{"compound": "triclinic In2Ga6P6SbAs", "space_group": "P1, no. 1", "method": "GFN1-xTB (tight binding)", "volume per atom [Å3/atom]": 24}
{"compound": "ZnSiSb2", "space_group": "R3m", "method": "GGA-PBE", "volume per atom [Å3/atom]": 29}